crystal	symmetry	functional	calculated fundamental gap including spin–orbit effects [eV]
TaAgAl2	P4/mmm	DFT (r2SCAN)	0.00
Nb14WIn	P4/mmm	DFT (r2SCAN)	0.00